{"formula": "a free-standing (-111) film of 6 cation layers cut from monoclinic (P21/c) HfO2", "case": "bare, doped with 1 Ti for Hf per 44 Å² cell, dopants in the second cation layer", "xc": "one-shot HSE06 on r2SCAN+rVV10 orbitals and geometries", "remark": "the same calculation in r2SCAN+rVV10 missed its lab check", "segregation energy, E(Ti at this site) − E(Ti at film center) [eV per Ti]": 0.035}
{"formula": "vacuum-separated ZrO2 (-111) slab containing 6 cation layers and constructed from the monoclinic structure (space group P21/c)", "case": "bare, doped with 1 Ti for Zr per 44 Å² cell, dopants in the second cation layer", "xc": "r2SCAN on r2SCAN+rVV10 geometries", "remark": "the same calculation in r2SCAN+rVV10 missed its lab check", "segregation energy, E(Ti at this site) − E(Ti at film center) [eV per Ti]": 0.007}